DFT results

compound  space group  case  functional  remark  result
Ag9InSn2  P-6m2  +3% biaxial strain in the (0001) plane, other dimensions held  rev-vdW-DF2  -  D(E) averaged from about 0.4 eV below to about 0.4 eV above EF 0.323 states/eV per atom
PtMoSe4 (platinum molybdenum selenide)  C2/m  -  rev-vdW-DF2  -  D(E) averaged from about 0.2 eV below to about 0.2 eV above EF 0.544 states/eV per atom; Hill shear modulus 26.19 GPa; Young's modulus E in the Hill approximation 66.45 GPa; Poisson's ratio νH in the Hill approximation 0.269
RhNi4  I4/mmm  +1% biaxial strain in the (001) plane  r²SCAN  -  D(E) averaged from about 0.2 eV below to about 0.2 eV above EF 1.152 states/eV per atom; spin polarisation near the Fermi level -70.22 %; highest spin magnetic moment among all atomic sites 0.877 Bohr magnetons; mL (most magnetic element) 0.061 Bohr magnetons; E(ε) − E(0) 2.125 meV/atom; average in-plane stress (tensile positive) 2.691 GPa
Ni-Zn-Pb compound Ni6ZnPb  P-6m2  -  v2-sregTM  -  theoretical energy band gap 0.00 eV
W2MoS4Se2  P-3m1  -  rev-vdW-DF2  -  ΔEf -0.58 eV atom⁻¹
ordered Sn0.25Ge0.75Se0.5Te0.5  R3m  -  r2SCAN+rVV10  -  electron effective mass m* 0.31 m_e
Hf2IrSi2 (hafnium iridium silicide)  C2/m  -  rMGGAC  -  D(E) averaged from about 0.2 eV below to about 0.2 eV above EF 0.409 states/eV per atom
V2Se3 (vanadium selenide)  R-3  -  LDA  -  magnetization M 0.19 μB per atom
GeSb4Se7  P-3m1  -  BEEF-vdW  -  volume per atom 28.8 Å³ per atom
ReW3S4Se4  Imm2  -  r2SCAN+D3(BJ)  -  volumetric mass density 8.495 g/cm3; nearest-neighbor distance averaged over all atoms 2.433 angstrom; a-axis length 3.214 angstrom; b-axis length 25.57 angstrom; lattice constant c 5.623 angstrom; ⟨dNN⟩ (Re site, 6-fold coordination) 2.470 angstrom
ordered In0.2Ga0.2Al0.6P  R3m  +3.6% biaxial strain in the (0001) plane  r²SCAN  -  directionally averaged hole effective mass (harmonic mean) 0.327 m_e; E(ε) − E(0) 30.31 meV/atom; average in-plane stress (tensile positive) 5.984 GPa
ScHfN (scandium hafnium nitride)  P-6m2  -  GGA-PBEsol  -  ΔEf -1.37 eV atom⁻¹
selenium monosulfide  P1  at 1.5 GPa  HSE06+D3  doubtful  directionally averaged hole effective mass (harmonic mean) 0.538 m_e
Pb5SnSe6 (lead tin selenide)  P-3m1  +3% uniaxial strain along [0001]  N12-SX  -  theoretical energy band gap 0.46 eV
Sn3P4 (tin phosphide)  P-43m  -0.8% biaxial strain in the (111) plane  HSE06  -  a-axis length 5.568 angstrom; volumetric mass density 4.617 g/cm3; nearest-neighbor distance averaged over all atoms 2.527 angstrom; d_min(Sn–first shell) 2.525 angstrom; largest Sn–ligand distance in the first coordination shell 2.536 angstrom; relative change in the (111) interplanar spacing 0.312 %
C5H5BrIN  P21/m  -  HISS+SOC  -  theoretical direct gap Eg,dir 3.288 eV